HgZnSSe (#156), (112̄0) surface, 6.2 Å film
functional: DFT-PBE
mean nearest-neighbour distance: 2.387 Å
height difference between the highest and lowest nuclei in the film: 4.463 Å
separation of the closest pair of atoms: 2.271 Å

CuPt-type In₀.₅Ga₀.₅P, (112̄0) surface, 8.0 Å film
functional: DFT-PBEsol
mean nearest-neighbour distance: 2.383 Å
height difference between the highest and lowest nuclei in the film: 6.771 Å
separation of the closest pair of atoms: 2.323 Å

CoPtSi4 (R-3m), (11-20) surface, 5.9 Å film
functional: DFT-PBE
mean nearest-neighbour distance: 2.312 Å
height difference between the highest and lowest nuclei in the film: 4.015 Å
separation of the closest pair of atoms: 2.269 Å

ZnCdSeTe (#160), (112̄0) surface, 8.6 Å film
functional: DFT-PBEsol
mean nearest-neighbour distance: 2.500 Å
height difference between the highest and lowest nuclei in the film: 6.880 Å
separation of the closest pair of atoms: 2.378 Å

Ti₂CO (#166), (112̄0) surface, 4.5 Å film
functional: DFT-PBEsol
mean nearest-neighbour distance: 2.071 Å
height difference between the highest and lowest nuclei in the film: 3.116 Å
separation of the closest pair of atoms: 2.029 Å

rock-salt scandium mononitride (#225), (001) surface, 8.9 Å film
functional: DFT-PBEsol
mean nearest-neighbour distance: 2.175 Å
height difference between the highest and lowest nuclei in the film: 6.609 Å
separation of the closest pair of atoms: 2.164 Å

ordered InP₀.₅Sb₀.₅ (#160), (112̄0) surface, 6.5 Å film
functional: DFT-PBEsol
mean nearest-neighbour distance: 2.609 Å
height difference between the highest and lowest nuclei in the film: 5.206 Å
separation of the closest pair of atoms: 2.514 Å

Sn₂CuAu (#164), (101̄0) surface, 11.2 Å film
functional: DFT-PBE
mean nearest-neighbour distance: 2.691 Å
height difference between the highest and lowest nuclei in the film: 9.564 Å
separation of the closest pair of atoms: 2.661 Å

Zn4SSeTe2 (Cm), (010) surface, 8.3 Å film
functional: DFT-PBE
mean nearest-neighbour distance: 2.426 Å
height difference between the highest and lowest nuclei in the film: 6.965 Å
separation of the closest pair of atoms: 2.292 Å

ordered Ga₀.₅Al₀.₅ (#166), (101̄0) surface, 5.0 Å film
functional: DFT-PBEsol
mean nearest-neighbour distance: 2.623 Å
height difference between the highest and lowest nuclei in the film: 2.817 Å
separation of the closest pair of atoms: 2.565 Å

InBNSb (R3m), (11-20) surface, 7.2 Å film
functional: DFT-PBEsol
mean nearest-neighbour distance: 1.830 Å
height difference between the highest and lowest nuclei in the film: 5.920 Å
separation of the closest pair of atoms: 1.356 Å

Fe₂PCl (#99), 2D slab, 4 layers
functional: rev-vdW-DF2
remark: doubtful
mean nearest-neighbour distance: 2.186 Å
out-of-plane distance between the outermost atoms: 17.48 Å
average layer-to-layer distance: 5.000 Å

strontium disilicide, (112̄0)-cut slab, about 10 Å thick, with La for the outermost Sr
functional: DFT-PBEsol
mean nearest-neighbour distance: 2.641 Å
out-of-plane distance between the outermost atoms: 8.224 Å
nearest-neighbour distance from a substitution site to the rest of the slab: 3.195 Å

B₂CSe (#160), 2D slab, 4 layers
functional: rev-vdW-DF2
mean nearest-neighbour distance: 1.745 Å
out-of-plane distance between the outermost atoms: 20.61 Å
average layer-to-layer distance: 5.931 Å

beta-TaNO (P21/c), (001) surface, 10.3 Å film
functional: DFT-PBE
mean nearest-neighbour distance: 1.970 Å
height difference between the highest and lowest nuclei in the film: 9.926 Å
separation of the closest pair of atoms: 1.912 Å

InCu3O2 (R-3m), (0001) surface, 6.5 Å film
functional: DFT-PBEsol
mean nearest-neighbour distance: 1.916 Å
height difference between the highest and lowest nuclei in the film: 4.112 Å
separation of the closest pair of atoms: 1.823 Å

MnP-type palladium monogermanide (#62), (010) surface, 8.9 Å film
functional: DFT-PBEsol
mean nearest-neighbour distance: 2.455 Å
height difference between the highest and lowest nuclei in the film: 7.037 Å
separation of the closest pair of atoms: 2.426 Å

potassium lutetium tetrafluoride (#166), (112̄0) surface, 7.8 Å film
functional: DFT-PBEsol
mean nearest-neighbour distance: 2.210 Å
height difference between the highest and lowest nuclei in the film: 6.320 Å
separation of the closest pair of atoms: 2.080 Å

Ga2Al3P3As2 (Cm), (010) surface, 7.8 Å film
functional: DFT-PBEsol
mean nearest-neighbour distance: 2.356 Å
height difference between the highest and lowest nuclei in the film: 6.535 Å
separation of the closest pair of atoms: 2.324 Å

MoTaN₂ (#164), (101̄0) surface, 5.0 Å film
functional: DFT-PBE
mean nearest-neighbour distance: 2.123 Å
height difference between the highest and lowest nuclei in the film: 3.778 Å
separation of the closest pair of atoms: 2.111 Å

B2 AlIr, (110) surface, 6.3 Å film
functional: DFT-PBEsol
mean nearest-neighbour distance: 2.552 Å
height difference between the highest and lowest nuclei in the film: 4.383 Å
separation of the closest pair of atoms: 2.512 Å

ordered ZnS₀.₆Se₀.₄ (#160), (112̄0) surface, 5.9 Å film
functional: DFT-PBE
mean nearest-neighbour distance: 2.335 Å
height difference between the highest and lowest nuclei in the film: 4.426 Å
separation of the closest pair of atoms: 2.267 Å

Ni2GaSb (Pmn21), (100) surface, 5.5 Å film
functional: DFT-PBEsol
mean nearest-neighbour distance: 2.398 Å
height difference between the highest and lowest nuclei in the film: 4.071 Å
separation of the closest pair of atoms: 2.352 Å

CoFe (Pm-3m), (110) surface, 7.8 Å film
functional: DFT (LDA)
mean nearest-neighbour distance: 2.351 Å
height difference between the highest and lowest nuclei in the film: 5.923 Å
separation of the closest pair of atoms: 2.307 Å

Sc2O3 (P-3m1), (0001) surface, 5.5 Å film
functional: DFT-PBEsol
mean nearest-neighbour distance: 2.109 Å
height difference between the highest and lowest nuclei in the film: 4.051 Å
separation of the closest pair of atoms: 2.042 Å

TiLa₂MgO₆ (#148), (112̄0) surface, 5.6 Å film
functional: DFT-PBEsol
mean nearest-neighbour distance: 1.985 Å
height difference between the highest and lowest nuclei in the film: 4.831 Å
separation of the closest pair of atoms: 1.826 Å

Mo₂W (#65), (010) surface, 6.7 Å film
functional: DFT-PBEsol
mean nearest-neighbour distance: 2.653 Å
height difference between the highest and lowest nuclei in the film: 4.303 Å
separation of the closest pair of atoms: 2.644 Å

Ag₄Te₃ (#166), (101̄1) surface, 7.2 Å film
functional: DFT-PBEsol
mean nearest-neighbour distance: 2.671 Å
height difference between the highest and lowest nuclei in the film: 6.083 Å
separation of the closest pair of atoms: 2.638 Å

zinc-blende AlP (F-43m), (110) surface, 3.9 Å film
functional: DFT-PBE
mean nearest-neighbour distance: 2.303 Å
height difference between the highest and lowest nuclei in the film: 2.307 Å
separation of the closest pair of atoms: 2.303 Å

AgLuSe₂ (#19), (001) surface, 6.7 Å film
functional: DFT-r2SCAN
mean nearest-neighbour distance: 2.557 Å
height difference between the highest and lowest nuclei in the film: 6.379 Å
separation of the closest pair of atoms: 2.487 Å

yttrium niobate (#44), (010) surface, 13.2 Å film
functional: DFT-r2SCAN
mean nearest-neighbour distance: 1.935 Å
height difference between the highest and lowest nuclei in the film: 12.02 Å
separation of the closest pair of atoms: 1.713 Å

FeLiP (#129), (100) surface, 3.7 Å film
functional: DFT-PBEsol
remark: doubtful
mean nearest-neighbour distance: 2.265 Å
height difference between the highest and lowest nuclei in the film: 1.941 Å
separation of the closest pair of atoms: 2.126 Å